| Compound | Space group | System | Method | Remark | Result | experiment |
|---|---|---|---|---|---|---|
| ordered In₀.₅Al₀.₅N | Pna2₁, No. 33 | - | r2SCAN meta-GGA | - | G 90 GPa; E-modulus 230 GPa | - |
| BaCd₂O₃ | Pmmn, No. 59 | - | DD-r2SCANH with spin-orbit coupling | - | calculated energy gap 2.42 eV | - |
| YBi₇Ti₁₆O₄₄ | P1, No. 1 | - | r2SCANh | - | volume 12.1 Å³ per atom | - |
| LaSi | Cmcm, No. 63 | - | r2SCAN meta-GGA | - | G 45 GPa; E-modulus 110 GPa | - |
| La₄Ga₆O₁₅ | Ima2, No. 46 | - | a calculation of effective masses (r2SCAN on HSE06's structure, without spin-orbit coupling) | - | conduction-band density of states effective mass 0.39 m_e; hole DOS mass 12.49 m_e; average hole effective mass 12.52 m_e; minimum energy separation to the next conduction band for states near the CBM 1.16 eV; smallest principal value of the conduction-band effective mass tensor 0.38 m_e; electron effective mass in the heaviest direction 0.43 m_e | - |
| MgZr7Ta8C16 | P-1 | - | r2SCAN meta-GGA | - | G 207 GPa; E-modulus 496 GPa | - |
| N-melilite (Y₂Si₃O₃N₄) | - | - | HSE06 hybrid DFT | - | formation energy from the elements -2.21 eV/atom | - |
| (10-14)-oriented LaNi₃Ge₂ surface | P6₃/mmc, No. 194 | - | r2SCAN meta-GGA | on (10−14), next to La and Ni | DFT-r2SCAN energy of side-by-side H₂ dissociation products -0.71 eV | - |
| CsCuHfTe₃ | Cmcm, No. 63 | - | r2SCAN+rVV10 | - | G 20 GPa; E-modulus 49 GPa | - |
| ordered NaIn₀.₅Al₀.₅S₂ | I-4, No. 82 | - | HSE06+D3 | - | calculated minimum vertical gap between the valence and conduction bands 3.89 eV; calculated Eg (with SOC) 3.89 eV; ρ_calc 2.84 g/cm3; energy relative to competing phases 60 meV per atom | - |
| CdIn₂F₄ | I4/mmm, No. 139 | - | DD-RSH-CAM with spin-orbit coupling | - | calculated DD-RSH-CAM minimum direct gap minus fundamental gap 0.93 eV | - |
| Ca7Sn16IrO32 | P1 | - | r2SCAN meta-GGA | - | calculated energy gap 1.68 eV | - |
| AlTaO4 | Pbcn | - | HSE06 hybrid DFT | - | HSE06 Fermi surface complexity factor for electrons 2.7; me* (HSE06, lightest direction) 0.78 m_e; largest principal electron effective mass (HSE06) 1.93 m_e; minimum vertical separation between the two lowest conduction bands near the CBM (HSE06) 0.00 eV; assured Fermi surface complexity factor for electrons from HSE06 1.1; assured m*_DOS,e (HSE06) 1.03 m_e | - |
| La4Ni3Ir | Pmm2 | - | r2SCAN meta-GGA | - | formation energy from the elements -0.41 eV/atom | - |
| (110)-oriented Hf₂N surface | Pnnm, No. 58 | - | r2SCAN meta-GGA | - | vacuum work function 3.57 eV | - |
| (010)-oriented Y₂SnSb surface | Cmcm, No. 63 | - | r2SCAN+rVV10 | - | vacuum work function 4.15 eV | - |
| ordered Ge₀.₇₅Si₀.₂₅ | P-4m2, No. 115 | - | r2SCAN meta-GGA | - | elongation of the Wulff shape 1.08; particle flatness (Wulff model) 1; weighted surface energy γ̄ (Wulff shape) 1.23 J m-2; formation energy ΔEf for a 5 nm crystallite 0.219 eV/atom; Wulff crystal sphericity 0.96 | - |
| α-MnMoO₄ | - | - | r2SCANh | - | calculated minimum vertical gap between the valence and conduction bands 3.10 eV; calculated Eg (with SOC) 3.10 eV; ρ_calc 4.19 g/cm3; energy relative to competing phases 11 meV per atom | density = 4.05 g/cm³ |
| K₄CdO₃ | Cc, No. 9 | - | r2SCAN+rVV10 | - | ρ_calc 3.08 g/cm3; energy relative to competing phases 54 meV per atom; cohesion energy 2.96 eV/atom | - |
| SmCu₂Al | Pnma, No. 62 | - | r2SCAN meta-GGA | - | ρ_calc 7.07 g/cm3; energy relative to competing phases 67 meV per atom; Fermi-level density of states 0.62 per eV per atom | - |
| ordered Hf₀.₅Zr₁.₅C | P-3m1, No. 164 | dilute P solute | r2SCAN meta-GGA | - | heat of solution of phosphorus on the carbon sublattice -2.44 eV; solution energy of P on the C site at saturation 1.32 eV; ΔV per P-for-C substitution 8.2 Å3 | - |
| AgMoO₂(AsO₄) | Pnma, No. 62 | (011)-oriented surface | r2SCAN meta-GGA | - | E_surf 0.49 J m-2 | - |
| (001)-oriented Ta₂NbRu₃ surface | Pmma, No. 51 | - | r2SCAN meta-GGA | - | E_surf 2.30 J m-2 | - |
| La3Co2Al3 | Cmcm | - | r2SCAN meta-GGA | - | average formation energy E_f for a vacancy set 0.84 eV | - |
| MnSc2S4 | Fd-3m | (310) surface | learned potential, on a structure that it relaxed and DFT didn't | - | CO adsorption energy from a machine learning potential (structure relaxed with that potential, not DFT) -0.62 eV; H₂O adsorption energy from a machine learning potential (structure relaxed with that potential, not DFT) -1.33 eV; E_ads(CO) − E_ads(H₂O) (MLIP energies, MLIP-relaxed geometry, no DFT relaxation) 0.71 eV | - |
| Sb₅Se | Imm2, No. 44 | - | r2SCAN+rVV10 | - | calculated energy gap 0.00 eV | - |
| Fe₇Ni₅ | P4/mmm, No. 123 | - | r2SCAN meta-GGA | - | weighted surface energy γ̄ (Wulff shape) 2.43 J m-2; particle flatness (Wulff model) 1.02; elongation of the Wulff shape 1; Wulff crystal sphericity 0.96; formation energy ΔEf for a 5 nm crystallite 0.149 eV/atom | - |
| Ni2Te4Br | C2/m | - | r2SCAN+rVV10 | - | formation energy from the elements -0.18 eV/atom | - |
| TbPd₂Ge | Pnma, No. 62 | - | RPBE | +0.81 eV on another face | RPBE ΔΔE_ads (H − CO) 0.54 eV | - |
| AgCd₂GaTe₄ | I-4, No. 82 | - | r2SCAN+rVV10 | - | G 15 GPa; E-modulus 41 GPa | - |
| Cu₂SiSe₂S | Imm2, No. 44 | - | r2SCAN+rVV10 | - | K0 80 GPa | - |
| (100)-oriented Cs₂WO₄ surface | C2/m, No. 12 | - | r2SCAN+rVV10 | - | E_surf 0.27 J m-2 | - |